{"formula": "clean Si(001)-2x1", "case": "reaction AsH3(g) → AsH2* + H* (dissociative adsorption) at the two atoms of one dimer (bare Ge and bare Ge), 2.36 nm² surface cell", "xc": "r2SCAN+rVV10", "d(As–Ge) at the TS (bond formed) [angstrom]": 2.46, "d(H–Ge) at the TS (bond formed) [angstrom]": 2.01, "TS bond length of the As–H bond that is cleaved [angstrom]": 1.70, "lower bound on the TS imaginary frequency [cm⁻¹]": 872}